rev-vdW-DF2 predicts that a 2D sheet of Ge2Si (I4/mmm) (4 layers) (remark: doubtful: the k-mesh, or the interpolation on it, may be too coarse) has a density of states within about 0.2 eV of the Fermi level of 0.418 states/eV per atom. DFT (r2SCAN) predicts that the (11-20) surface of Mg2Sn2As3 (R3m) (6.1 Å film) has a density of states within about 0.2 eV of the Fermi level of 0.245 states/eV per atom.